DFT results

formula  theory  remark  enthalpy of reaction at 298 K [kJ mol⁻¹]
gas-phase reaction ZrCp(NMe2)3 + HF → ZrCpF(NMe2)2 + HNMe2  CCSD(T)//PBE0-D3(BJ)  not checked against measurements  -109.2